Q: What does r²SCAN+rVV10 give for vacancy-compensated Mn-doped Pca2₁ ZrO₂, Mn on 6.25% of cation sites and vacancies on 3.12% of O sites (zero external stress, single Zr₃₀Mn₂O₆₂ SQS cell, concerted ferroelectric switching by O migration across the cation layers via Pbcm)?
A: The mean travel of the anions relative to the cations is 0.705 Å and the effective charge of an anion over its travel is -1.98 e.

Task: estimate the transition-state theory on HSE06-D3(BJ)//r²SCAN+rVV10 result for the reaction O-[C3H9Si]* + MoOCl4 → O-MoOCl3* + [C3H9Si]Cl at a full inhibitor layer of (dimethylamino)trimethylsilane (bound by SiMe3(NMe2) + H* → SiC3H9* + C2H7N; 2.8 per nm²), less one molecule per cell, on a-SiO₂ with an OH site density of 4.1 sites/nm² (cell footprint 1.45 nm², gas pressure set to 10 Pa) (remark: not checked against measurements; from a constrained structure, not a true saddle; one patch of a glass that a learned potential made; the slab has a lower form; with estimated vibrations).
Answer: log10 of the net rate per site in s⁻¹, ignoring competing reactions (250 °C) -14.2, log10 of the net rate per site in s⁻¹, ignoring competing reactions (400 °C) -11.1 and log10 of the net rate per site in s⁻¹, ignoring competing reactions (550 °C) -9.2

Q: What does optB86b-vdW on r²SCAN geometries give for interstitial Ni (Niᵢ) diffusion in dititanium nitride in P4₂/mnm (remark: not checked against measurements)?
A: The migration barrier (along [001]) is 0.50 eV, the migration barrier (in all three dimensions) is 2.94 eV and the solution energy at the highest saddle (against bulk Ni) is 2.79 eV.

Q: What does r²SCAN give for the Al vacancy on Al/Rh-terminated CsCl-type RhAl(110) (ideal cut) (remark: not checked against measurements)?
A: The effective formation energy (against the bulk, stoichiometric crystal at 300 °C) is 1.86 eV.

Task: estimate the a collision-limit estimate on CCSD(T)//PBE0-D3(BJ) with Lindemann falloff result for the gas-phase reaction WOCl2 → WOCl + Cl (remark: not checked against measurements; a ground state's spin is unsure).
Answer: log10 of an upper bound on the rate constant in s⁻¹ (300 °C, in 100 Pa of N2) -26.4

Q: What does HSE06 on r²SCAN+rVV10 geometries give for ZrO₂:(Al,Ta) in the polar Pca2₁ phase, on 3.12% and 3.12% of cation sites respectively (unstressed, disorder represented by a single Zr₃₀AlTaO₆₄ quasirandom cell) (remark: not checked against measurements)?
A: The calculated band gap (counting any defect levels) is 5.19 eV.

Task: estimate the ωB97M-V/C-PCM//B3LYP-D4 result for F⁻ attack on a SiF₃-OSi(OH)₃ cluster representing SiO₂ with Si–O bond rupture in aqueous medium (associative attack at 1 molar etchant, with 3 more water molecules included explicitly) (remark: this method missed its lab check).
Answer: Gibbs energy of the reactant complex relative to the separated reactants (25 °C) 6.2 kJ/mol, Gibbs energy of the first intermediate relative to the separated reactants (adduct, 25 °C) -47.9 kJ/mol, Gibbs energy of the second transition state relative to the separated reactants (Si-O forms, 25 °C) -23.3 kJ/mol, Gibbs energy of the second intermediate relative to the separated reactants (adduct, 25 °C) -37.0 kJ/mol, Gibbs energy of the third transition state relative to the separated reactants (3 H transfers, 25 °C) 1.3 kJ/mol and Gibbs energy of the third intermediate relative to the separated reactants (adduct, 25 °C) -17.9 kJ/mol

Q: What does HSE give for Ni3Sn in P63/mmc (r2SCAN structure)?
A: The ballistic conductance per area (across the (0001) plane) is 0.855 ×10¹⁵ S/m², the ballistic conductance per area (across the (10-10) plane) is 0.472 ×10¹⁵ S/m², the ballistic conductance per area (across the (11-20) plane) is 0.494 ×10¹⁵ S/m² and the ballistic conductance per area (across the (10-11) plane) is 0.692 ×10¹⁵ S/m².

Task: estimate the RPBE//PBE0-D3(BJ) result for the gas-phase reaction Al(CH2CHCH2)(CH3)2 → AlH(CH3)2 + CH2CCH2 (remark: the same calculation in ωB97M-V missed its lab check on main-group barriers; a bond opens before this saddle, over an unknown barrier).
Answer: activation enthalpy at 298 K (one step) 159.7 kJ/mol

Task: estimate the PBE0-D3(BJ) result for the gas-phase reaction La(dmap)3 + H2O → La(OH)(dmap)2 + Hdmap (dmap: 1-dimethylamino-2-propoxo) (remark: not checked against measurements).
Answer: reaction enthalpy at 298 K 46.0 kJ/mol and reaction entropy at 298 K and 1 bar 58 J/(mol K)

Task: estimate the r²SCAN+rVV10 result for a surface Ru atom (bonded to 2 H and 9 Ru, and to Si of the adsorbate; 1.1 Å below the adsorbate-free surface's top heavy atom) beside reacted SiH3(NiPr2) (split into C6H14NSi (on O and Ru) and 3 × H (on Ru)) on (2×2)-O/Ru(0001) (0.25 ML, hcp hollow) (at a coverage of 0.99/nm²) (remark: other products may be lower).
Answer: shortest bond length Ru-H 1.77 Å, longest bond length Ru-H 1.78 Å, shortest bond length Ru-Ru 2.63 Å, longest bond length Ru-Ru 2.79 Å and bond length Ru-Si (to the adsorbate) 2.44 Å

Q: What does r²SCAN+rVV10 give for polar orthorhombic (Pca21) ZrO2 with Zn on 3.12% of the cation sites and Mo on 3.12% of the cation sites (stress-free, one quasi-random Zr30ZnMoO64 cell, single domain, axis 1 the long one and 3 along the polarization as counted from fluorite) (remark: not checked against measurements)?
A: The piezoelectric constant e33 is -1.93 C/m², the piezoelectric constant e31 is -2.56 C/m², the piezoelectric constant e32 is -2.27 C/m², the piezoelectric constant e15 is -0.34 C/m² and the piezoelectric constant e24 is 0.73 C/m².

Task: estimate the DD-PBE0 on HSE06 geometries result for a vacant Ga site in gallium phosphide (charge 0, spin 3/2, about Td symmetry, nucleus: Ga with 4 P at 2.36 Å, 7.16 Å from the atom with the most spin, mean of 4 alike) (remark: the isotropic part lacks core polarization).
Answer: isotropic ⁶⁹Ga hyperfine coupling a -0.88 MHz and axial ⁶⁹Ga hyperfine coupling b (A∥ = a + 2b) 0.02 MHz

Task: estimate the r²SCAN-D4//ωB97X-D3(BJ) result for the gas-phase dissociative ionization e⁻ + PCl2(NEt2) → PCl2⁺ + NEt2 + 2 e⁻ (remark: not checked against measurements).
Answer: thermochemical threshold energy at 0 K 11.45 eV

Task: estimate the r²SCAN+rVV10 result for the band of the antisymmetric Si-H stretch of SiH2 bonded to Cl and Si (one mode per cell) at the reacting site after the step SiH2Cl2(g) → SiH2Cl* + Cl* (at two bonded surface atoms (bare Si and bare Si)) on otherwise H-covered Si(110) (1.3 nm² cell) (remark: the product may have lower forms).
Answer: harmonic wavenumber 2238 cm-1, anharmonic wavenumber (Morse estimate) 2160 cm-1 and harmonic wavenumber with D in place of H 1618 cm-1

Task: estimate the r²SCAN on HSE06 geometries result for an O–vacancy defect pair (Oᵢ–Va_Si) in β-silicon nitride (charge -3, spin 1/2, about Cs symmetry, nucleus: Si with 4 N at 1.62 to 1.79 Å, 4.82 Å from the atom with the most spin).
Answer: net spin on the atom (in its Voronoi cell) 0.002 electrons

Q: What does rev-vdW-DF2 give for solid W(C5H5)(CO)3H (molecular crystal, space group P21/c, 4 formula units per primitive cell) (remark: this method missed its lab check on differences between like compounds; probably too high, as the crystal has no thermal expansion or disorder)?
A: The sublimation entropy at 298 K and 1 bar is 200 J/(mol K).

Q: What does rev-vdW-DF2 give for the reaction SiH2* → SiH* + H* on Ni-terminated δ-Ni2Si(100) (axes b < a < c) (remark: this method missed its lab check; the surface itself rearranges)?
A: The activation barrier from the adsorbed reactant is 0.34 eV.

Task: estimate the transition-state theory on rev-vdW-DF2//r²SCAN+rVV10 result for the reaction SiH2Cl2(g) → SiHCl2* + H* (dissociative adsorption) at the two atoms of one dimer (bare Si and bare Si) on clean Si(001)-2×1, with one As atom in the nearest like top site that isn't bonded to the site (2.36 nm² cell) (remark: r2SCAN+rVV10 missed its lab check on barriers).
Answer: log10 of the rate constant of crossing the barrier in s⁻¹ (from the adsorbed state, 800 °C) 11.0 and log10 of the rate constant of crossing the barrier in s⁻¹ (from the adsorbed state, 1000 °C) 11.2

Task: estimate the r²SCAN+rVV10 on rescaled rev-vdW-DF2 geometries result for S-doped W(110) (one substitutional S in the topmost layer) (relaxed S position: off-site) (remark: the same calculation in rev-vdW-DF2 missed its lab check on pure metals; metastable, as the impurity lies lower away from the site).
Answer: substitution energy (S taken from gaseous H2S minus H2, W returned to solid W) -1.55 eV and segregation energy (from the like site 4.4 Å deep, negative if this site is favored) -4.25 eV

Task: estimate the LAK on r²SCAN geometries result for a Ga atom (bonded to 4 O at 1.81 to 1.91 Å) (the higher in coupling of 2 such) in a-InGaZnO₄ (low density, 4.75 g/cc) (melt-quench model no. 2, without defects) (remark: such values missed their lab check; a learned potential made the glass).
Answer: quadrupole coupling C_Q of ⁷¹Ga 17.9 MHz

Task: estimate the r²SCAN-D4//ωB97X-D3(BJ) result for the reaction Ni(CO)₃(N₂)(g) + e⁻ → Ni(CO)₂(N₂)(g) + CO⁺(g) + 2e⁻ (remark: not checked against measurements).
Answer: thermochemical threshold energy at 0 K 15.15 eV

Task: estimate the TASK result for N incorporated in place of trivalent Si (bonded to three C) near the interface between SiO₂ and basal-plane 4H-SiC (interface 1 (SiO₂ on the silicon face, (0001), of 4H-SiC), 0.8 Å into the 4H-SiC) (remark: one site in one model; the same calculation in HSE06 missed its lab check).
Answer: transition level above valence band of 4H-SiC (+1/0) 0.54 eV and transition level above valence band of 4H-SiC (0/-1) 2.72 eV

Task: estimate the r²SCAN + T-matrix and Boltzmann transport result for interstitial Mg in wurtzite GaN in P63mc (charge +2, no free-carrier scattering, 1e20 defects/cm³, 300 K, relaxation-time approximation) (remark: this method missed its lab check on dopants that give free carriers; the defect's scattering is probably a little low).
Answer: phonon frequency (below which 50% of the heat is carried) 2.0 THz and phonon mean free path (below which 50% of the heat is carried) 1200 nm